AsIn (space group F-43m), under [110] uniaxial compressive stress | HSE06 on r²SCAN geometries (remark: not checked against measurements; a rough estimate, from a coarse k-mesh; in r2SCAN an instability sets in before the peak) | compressive strength of the perfect crystal (estimated at the strain of the r²SCAN stress peak) 18.9 GPa